{"compound": "Si(100)-(2×1), with one H on each dimer atom", "system": "C atom (in C5H9O2; bonded to H and 2 C) of reacted acetylacetone (enol) (turned into C5H9O2 (with H from the slab, on Si)), coverage 0.85 per nm²", "method": "r²SCAN on r²SCAN+rVV10 geometries", "remark": "other products may be lower", "ground-state q_Bader(C) [e]": -0.04, "QTAIM charge of C in the presence of the core hole, including the hole's charge [e]": -1.25, "gain in QTAIM electron population of the adsorbate due to the core hole (exaggerates the charge transfer)": 0.12}
{"compound": "dehydrated a-SiO2 (strained, exposed Si sites, 1.4 free OH nm⁻²)", "system": "C atom (in C5H5; bonded to H and 2 C, and to Si of the surface) of reacted MgCp2 (split into C5H5Mg (on O) and C5H5 (on Si)), coverage 0.69 per nm²", "method": "PBEsol ΔSCF on r²SCAN+rVV10 geometries", "remark": "its lab check passed, but had no case like this; one small patch, and a learned potential made the glass; the surface is metastable, as it has a lower form; other products may be lower", "C 1s binding energy (referenced to the vacuum level of the adsorbate-free surface, calibrated to one measured line) [eV]": 290.42}
{"compound": "the reaction PFO* → PO* + F* on Rh(211)", "method": "optB88-vdW//rev-vdW-DF2", "remark": "not checked against measurements", "reaction energy at infinite separation of the adsorbed species [eV]": -0.31}
{"compound": "non-crystalline Ga-Zn oxide of metal composition Ga:Zn = 1:5", "system": "O atom (bonded to 2 Ga and 1 Zn; 3.36 Å from the defect) at an O vacancy (charge 0; the missing O was bonded to 1 Ga and 3 Zn; nearest metals Zn at 1.3 Å, Zn at 1.6 Å, Zn at 1.8 Å, Ga at 2.3 Å and Zn at 3.3 Å)", "method": "DFT (r2SCAN)", "remark": "such values missed their lab check; a learned potential made the glass", "¹⁷O C_Q [MHz]": 4.09, "electric field gradient asymmetry parameter": 0.18}
{"compound": "sinoite (disilicon dinitride oxide)", "system": "Ti substitutional on Si, charge -1, spin 1/2, about C1 symmetry, nucleus: Si with 1 O at 1.63 Å and 3 N at 1.67 to 1.74 Å, 3.02 Å from the atom with the most spin", "method": "hybrid DFT (HSE06)", "remark": "the isotropic part lacks core polarization", "²⁹Si Fermi contact term [MHz]": -13.6, "b(²⁹Si) (A∥ = a + 2b) [MHz]": -1.18}
{"compound": "CCHCCHO/Mo(321) adsorption system", "method": "rev-vdW-DF2", "smallest bond length between C of the adsorbate and Mo of the surface [Å]": 2.16, "smallest bond length between O of the adsorbate and Mo of the surface [Å]": 2.08, "length of the longest C-C bond within the adsorbed species [Å]": 1.45, "C–H bond length in the adsorbate [Å]": 1.10, "C–O bond length in the adsorbate [Å]": 1.38}
{"compound": "pristine RuAl(110)", "system": "F atom (bonded to Ta, and to Al of the surface) of intact adsorbed TaF5, coverage 1.00 per nm²", "method": "PBEsol ΔSCF on r²SCAN+rVV10 geometries", "remark": "not checked against measurements", "ΔEB(F 1s) vs. TaF5(g) (F bound to Ta, 1.84 Å from its heavy neighbor) after adding the work function Φ of the adsorbate-free surface [eV]": -3.89}
{"compound": "amorphous 5:1:3 indium-gallium-zinc oxide", "system": "Ga atom (bonded to 4 O; 2.67 Å from the defect) at an O vacancy (charge +2; the missing O was bonded to 1 Ga and 2 Zn; nearest metals Zn at 2.4 Å, Zn at 2.5 Å, Ga at 2.7 Å, In at 2.9 Å and Ga at 3.4 Å)", "method": "DFT (r2SCAN)", "remark": "not checked against measurements; a learned potential made the glass; without the cell's charged background, about 0.2 eV higher per unit of positive charge; with the core hole its sign may differ", "Ga 1s binding energy shift in the initial-state approximation, relative to the Ga mean in the pristine film [eV]": 0.28, "initial-state Ga 1s core-level shift (CLS) from the same atom's binding energy in the pristine structure [eV]": -0.02}
{"compound": "model 2 of the a-SiO2/a-InGaZnO4 interface with a nearby oxygen vacancy", "system": "1.7 Å into the amorphous SiO2 from interface 1, at a site bonded to 2 Si", "method": "HISS", "remark": "one site in one model; a metastable level in HSE06; a nearby site is lower; a lower state of another sort isn't counted; includes a wider rearrangement of the stack; not converged with the cell's size; the same calculation in HSE06 missed its lab check", "thermodynamic transition level ε(+2/+1) relative to the valence band maximum of amorphous InGaZnO4 [eV]": 3.13, "thermodynamic transition level ε(+1/0) relative to the valence band maximum of amorphous InGaZnO4 [eV]": 2.62}
{"compound": "amorphous InGaZnO4 cooled from the melt at 3 K/ps", "system": "O atom (bonded to 2 In, 1 Ga and 1 Zn; 2.36 Å from the defect) at an O vacancy (charge 0; the missing O was bonded to 1 In, 1 Ga and 2 Zn; nearest metals Ga at 1.5 Å, Zn at 1.5 Å, In at 2.2 Å, Zn at 2.5 Å and Zn at 3.6 Å)", "method": "HSE06 on r²SCAN geometries", "remark": "such values missed their lab check; a learned potential made the glass", "¹⁷O C_Q [MHz]": -1.41}
{"compound": "ZrO2 glass", "system": "reaction Zr-O + H2O → Zr-OH + H-O of one molecule with one Zr-O bond, at one 1.96 Å bond picked for a low product, with the attacked Zr bonded to 6 O, and the leaving O to 2 Zr at an angle of 146° to the bond", "method": "PBE0-D3(BJ) on r²SCAN+rVV10 geometries", "remark": "a learned potential made the glass; the attacked bond doesn't fully break", "calculated Eg(Γ) at the transition state [eV]": 6.04, "calculated zone-center band gap of the reacted supercell [eV]": 5.92}
{"compound": "CH3C(CH)C(CH2)(CH3)O* dissociation to CH3C(C)C(CH2)(CH3)O* + H* at the (0001) surface of ruthenium", "method": "harmonic transition-state theory on optB88-vdW//rev-vdW-DF2", "remark": "the same calculation in rev-vdW-DF2 missed its lab check on barriers", "log10 of the forward rate constant in s⁻¹ at 200 °C": 12.8, "log10 of the forward rate constant in s⁻¹ at 300 °C": 12.9, "log10 of the forward rate constant in s⁻¹ at 400 °C": 13.0, "base-10 logarithm of the per-site reverse rate constant in s⁻¹ at 300 °C and unit coverages": 7.5}
{"compound": "amorphous 1:2:1 indium-gallium-zinc oxide", "system": "Ga atom (bonded to 5 O; 3.25 Å from the defect) at an O vacancy holding one H (charge -1; as H on metal; the missing O was bonded to 1 In, 1 Ga and 1 Zn; nearest metals Ga at 1.7 Å, In at 2.1 Å, Zn at 2.5 Å, Ga at 2.9 Å and Ga at 3.1 Å)", "method": "LAK on r²SCAN geometries", "remark": "such values missed their lab check; a learned potential made the glass; it may ionize in a larger cell; metals trap two of the electrons, and in HSE06 such forms are almost never as stable as charge +1", "⁷¹Ga QCC (C_Q) [MHz]": 8.5}
{"compound": "clean Cu(111) surface", "system": "bis(cyclopentadienyl)cobalt adsorbed on a full inhibitor layer of acetylacetone (enol) (bound by Hacac → C5H7O2* + ½ H2; 2.7 per nm²), less one molecule per cell,, 1.48 nm² cell", "method": "transition-state theory on rev-vdW-DF2//r²SCAN+rVV10", "remark": "not checked against measurements; with estimated vibrations", "activation energy of non-dissociative desorption at 250 °C (Arrhenius) [eV]": 0.93, "log10 of the rate coefficient for molecular desorption in s⁻¹ at 150 °C": 5.4, "log10 of the rate coefficient for molecular desorption in s⁻¹ at 250 °C": 7.5, "log10 of the rate coefficient for molecular desorption in s⁻¹ at 350 °C": 8.9}
{"compound": "the reaction Ni(Cp)* → Ni* + (Cp)* on Ni/Si-terminated NiSi(111)", "method": "optB88-vdW//rev-vdW-DF2", "remark": "the same calculation in rev-vdW-DF2 missed its lab check", "forward activation barrier from the adsorbed reactant [eV]": 1.04}
{"compound": "argutite (germanium dioxide)", "system": "F interstitial migration, path: the lowest for long-range travel along one line, charge +1", "method": "hybrid DFT (HSE06)", "remark": "a rival form or path lies close; not checked against measurements", "lowest eigenvalue of the saddle-point elastic dipole tensor relative to the orientation-averaged ground state (positive for lattice expansion) [eV]": -14.2, "second-largest eigenvalue of the migration dipole tensor P_sad − ⟨Pgs⟩, ground state averaged over its orientations, positive sign for dilation [eV]": 0.7, "largest principal value of the saddle-point elastic dipole tensor relative to the orientationally averaged ground-state dipole tensor (positive for lattice expansion) [eV]": 7.4}
{"compound": "dissociation of adsorbed NH3 to adsorbed NH2 and H on Ir(111) with 1.9 preadsorbed acetylacetonate ligands per nm²", "system": "1.61 nm² cell, acac: acetylacetonate", "method": "optB88-vdW//rev-vdW-DF2", "remark": "not checked against measurements", "reaction energy at infinite separation of the adsorbed species [eV]": 0.60}
{"compound": "amorphous Si3N4 with 4.3 NH2 and 4.3 NH per nm²", "system": "reaction [C2H3O2]* + Hf(NO3)4 → NO3* + [C2H3O2]Hf(NO3)3 at a full inhibitor layer of acetic acid (bound by AcOH + NH2* → C2H3O2* + NH3; 4.3 per nm²), 1.16 nm² cell, gas at 10 Pa", "method": "transition-state theory on rev-vdW-DF2//r²SCAN+rVV10", "remark": "not checked against measurements; from a constrained structure, not a true saddle; its edge-sharing tetrahedra may be unusually reactive; one patch of a glass that a learned potential made; the slab has a lower form; with estimated vibrations", "base-10 logarithm of the per-site net rate in s⁻¹ at 150 °C, assuming no competing reactions": -23.8, "base-10 logarithm of the per-site net rate in s⁻¹ at 250 °C, assuming no competing reactions": -20.0, "base-10 logarithm of the per-site net rate in s⁻¹ at 350 °C, assuming no competing reactions": -17.3}
{"compound": "amorphous 2:1:3 indium-gallium-zinc oxide", "system": "O atom (of those within 4 Å) whose 1s level changes most at an O vacancy holding one H (charge +1)", "method": "HSE06 ΔSCF on r²SCAN geometries", "remark": "not checked against measurements; a learned potential made the glass", "1-standard-deviation spread of the O 1s XPS chemical shift over 6 sites [eV]": 0.52}
{"compound": "clean Pt(111) surface", "system": "one impact of a neutral 4 eV Xe atom, incident at 45° from the normal, on a line that passes 1.40 Å from Pt at the top and 1.12 Å from Pt at the top, slab at 0 K, at the moment of the greatest force on the projectile", "method": "r²SCAN molecular dynamics", "remark": "one trajectory, not a mean", "force felt by the impacting particle [eV/Å]": 4.7, "rNN(projectile–Pt) [Å]": 2.45, "depth of the projectile relative to the highest host atom (positive below, negative above) [Å]": -1.95, "kinetic energy (KE) of the impinging particle [eV]": 1.96}
{"compound": "Si(001)-(2×1):H with a single P atom directly beneath the reaction site", "system": "reaction H* + H* → H2(g) (recombinative desorption) at the two atoms of one dimer (Si-H and Si-H), 2.36 nm² cell", "method": "r²SCAN+rVV10", "remark": "this method missed its lab check on barriers", "forward reaction barrier, Ea,fwd [eV]": 2.30, "reverse activation energy from the adsorbed products [eV]": 1.05}
{"compound": "gas-phase reaction ReO3(OEt) → ReO3 + OEt", "method": "ωB97M(2)//PBE0-D3(BJ)", "remark": "not checked against measurements", "enthalpy of bond dissociation at 298 K [kJ/mol]": 409.2}
{"compound": "reaction OH⁻(g) → O(g) + H⁻(g)", "method": "ωB97M-V//ωB97X-D3(BJ)", "remark": "not checked against measurements", "dissociation energy (T = 0 K) [eV]": 5.33}
{"compound": "gaseous CNMe", "system": "name: methyl isocyanide", "method": "binary-encounter-Bethe (BEB) theory on Hartree-Fock orbitals with an ωB97M-V threshold", "remark": "not checked against measurements", "total electron-impact ionization cross section at 100 eV [Å²]": 5.88, "total electron-impact ionization cross section at 200 eV [Å²]": 4.77, "total electron-impact ionization cross section at 500 eV [Å²]": 2.85, "total electron-impact ionization cross section at 1000 eV [Å²]": 1.74}
{"compound": "gas-phase dissociative ionization e⁻ + BH2(vinyl) → BH2⁺ + C2H3 + 2 e⁻", "method": "B2GP-PLYP-D3(BJ)//ωB97X-D3(BJ)", "remark": "not checked against measurements", "thermochemical reaction threshold ΔE(0 K) [eV]": 13.17}
{"compound": "carbon", "space_group": "Fd-3m", "system": "substitutional O, charge -2, no free-carrier scattering", "method": "r²SCAN + T-matrix and Boltzmann transport", "remark": "this method missed its lab check on dopants that give free carriers", "lattice thermal conductivity κL (300 K, 1e17 defects/cm³) [W/m·K]": 2330, "phonon heat conductivity for 1 × 10¹⁸ defects per cubic centimetre at 300 K [W/m·K]": 2200, "300 K lattice thermal conductivity at a defect density of 1E19 cm-3 [W/m·K]": 1550, "phononic thermal conductivity at 300 K with 1 × 10²⁰ defects per cubic centimeter [W/m·K]": 663, "lattice thermal conductivity at 300 K for a defect concentration of 1 × 10²¹ cm⁻³ [W/m·K]": 247}
{"compound": "Cu2O(100) surface bearing 5.6 bridging OH groups per nm², representing the native oxide of copper", "system": "reaction O-H* + Hf(NMe2)4 → O-Hf(NMe2)3* + HNMe2 (Hf(NMe2)4 = tetrakis(dimethylamido)hafnium) at a full inhibitor layer of bis(dimethylamino)dimethylsilane (bound by SiMe2(NMe2)2 + H* → SiC4H12N* + C2H7N; 1.4 per nm²), less one molecule per cell,, 1.43 nm² cell", "method": "optB88-vdW//r²SCAN+rVV10", "remark": "not checked against measurements; the separated products may be too high", "overall reaction energy, separated reactants to separated products [eV]": -1.88}
{"compound": "HfO2:Y (Pca2₁, Y on 6.25% of cation sites, 1.56% of O sites vacant for charge balance), dopants filling adjacent (010) cation planes in turn", "system": "stress-free, Hf30Y2O63 cell, uniform polarization reversal through the tetragonal structure", "method": "DFT-PBEsol", "half the switched polarization along c [μC/cm2]": 49.6}
{"compound": "the reaction SiF2* → SiF* + F* on Si-terminated CoSi2(111)", "method": "harmonic transition-state theory on optB88-vdW//rev-vdW-DF2", "remark": "the same calculation in rev-vdW-DF2 missed its lab check on barriers", "log10 of the forward rate constant in s⁻¹ at 200 °C": 1.8, "log10 of the forward rate constant in s⁻¹ at 300 °C": 3.7, "log10 of the forward rate constant in s⁻¹ at 400 °C": 5.0, "base-10 logarithm of the per-site reverse rate constant in s⁻¹ at 300 °C and unit coverages": 7.4, "log10 γ at 300 °C, γ = reaction probability per gas-surface collision": 0.0}
{"compound": "the aqueous conversion of [Cu(NH2OH)2(H2O)4]²⁺ (octahedral, doublet, ligand bound by 1 O on N and 1 amine N, protonated at O on N and amine N) to [Cu(NH2OH)2(H2O)4]²⁺ (octahedral, doublet, ligand bound by 2 amine N, protonated at O on N ×2)", "system": "ligand, in any protonation state: hydroxylamine", "method": "LC-ωPBE-D3(BJ)/SMD//B3LYP-D4 with no outer waters", "remark": "not checked against measurements", "standard Gibbs energy change at 25 °C [kJ/mol]": 0.7}
{"compound": "zinc-blende SiGe", "space_group": "F-43m", "system": "defect pair of a P substitutional on Ge and a Si vacancy defect, an ordered alloy, charge -1, spin 1, about C3v symmetry, nucleus: Si with 4 Ge at 2.40 to 2.41 Å, 2.41 Å from the atom with the most spin, mean of 3 alike", "method": "r²SCAN on HSE06 geometries", "remark": "the ground state is unsure; the isotropic part lacks core polarization", "²⁹Si Fermi contact term [MHz]": -3.29, "b(²⁹Si) (A∥ = a + 2b) [MHz]": -0.97}
{"compound": "SiGe (space group F-43m) doped with Al to 1.5×10²¹ cm⁻³ (6.25% substitution of Ge)", "system": "ordered alloy, periodic array of neutral dopants, at the undoped r2SCAN lattice, no spin-orbit coupling", "method": "DFT (r2SCAN)", "remark": "not checked against measurements", "valence-band shift ΔEv relative to the undoped crystal, aligned at the host cores [eV]": 0.161, "spectral weight retained by the valence band edge [%]": 95, "proportion of the VBM wavefunction residing on Al [%]": 3.5, "dopant-induced CB edge shift (host-core reference) [eV]": 0.088, "remaining spectral weight at the bottom of the conduction band [%]": 98, "Al character at the bottom of the conduction band [%]": 1.7}